Calculations on a substitutional Pd impurity at the Co site in Ir₇Co (space group Fm-3m, no. 225) (1-in-4 replacement) with GGA-PBEsol yield a density of states within about 0.4 eV of the Fermi level of 1.118 states/eV per atom, a spin polarisation near the Fermi level of 8.48 % and a largest spin moment on one atom of 1.306 μB.
With r²SCAN, we obtain for a substitutional Se impurity at the P site (site 2 of 2) in La₄P₃F (space group Cmmm, no. 65) (1-in-12 replacement) (remark: doubtful: the cells may differ in a second way, such as a distortion that only some of them made, so their differences needn't come from the stated change) a substitution energy of -0.92 eV.
In the lab, NaBH4 (Fm-3m) shows a formation enthalpy of -191.84 kJ/mol, or -0.33138 eV/atom (single crystal, 298.15 K, solution calorimetry). Calculations on β-NaBH₄ (space group P4₂/nmc, no. 137) with HSE yield a formation energy of -0.35 eV/atom.
With DSH, we obtain for Sb2H8IBr (space group P4mm) a computed band gap of 4.71 eV.
When undoped SrGa2S4 (orthorhombic, Fddd) is measured, the band gap is 4.4 eV. With HSE, we obtain for a substitutional Sb impurity at the S site (site 1 of 2) in SrGa₂S₄ (space group Cccm, no. 66) (1-in-32 replacement) a computed widest gap near the Fermi level of 1.656 eV, a computed gap between filled and empty levels of 1.340 eV, a net spin moment of the cell of 1 μB and a largest spin moment on one atom of 0.341 μB.
With HSE, we obtain for the (10-11) surface of CaMg6Zn6 (space group P6/mmm) (12.6 Å film) a work function of 3.83 eV.
Calculations on BaScAu(100) (space group P4/nmm, no. 129) (thickness t = 12.0 Å) with AM05 yield a work function of 1.35 eV.
With GGA-PBEsol, we obtain for a substitutional Hf impurity at the Zr site (site 1 of 2) in Zr₂WTi₂C₅ (space group R3m, no. 160) (1-in-8 replacement) a density of states within about 0.4 eV of the Fermi level of 0.262 states/eV per atom.
Calculations on FeZn(110) (space group P4/mmm, no. 123) (thickness t = 5.4 Å) with HSE yield a computed band gap of 0.00 eV.
Calculations on a neutral Hf antisite on the Pd site (14-fold site) in Hf₃Pd₄ (space group R-3, no. 148) (cell size N_atoms = 28) with GGA-PBEsol yield a density of states within about 0.4 eV of the Fermi level of 0.794 states/eV per atom.
Calculations on a neutral Ba antisite on the La site in BaLaPd₂Sb₂ (space group P-3m1, no. 164) (cell size N_atoms = 24) with r²SCAN (remark: doubtful) yield a density of states within about 0.4 eV of the Fermi level of 0.437 states/eV per atom.
Calculations on LaYAgZn(110) (space group F-43m, no. 216) (thickness t = 7.7 Å) with DFT-LDA yield a work function of 3.37 eV.